{"formula": "Cc Ga2Se3(010) on I-42d MgGeP2(110)", "xc": "r2SCAN+rVV10", "W_sep [J/m²]": 1.32, "smallest cross-interface atomic separation [Å]": 2.29, "interface dipole (ID) [eV]": -0.314}
{"formula": "rhombohedral RbErO2 (0001) deposited on rhombohedral LiCoO2 (10-14)", "xc": "r2SCAN+rVV10 with HSE06 band edges", "remark": "4f levels left out", "ΔEv (RbErO2 relative to LiCoO2) [eV]": 2.29, "ΔEc (RbErO2 relative to LiCoO2) [eV]": 3.13}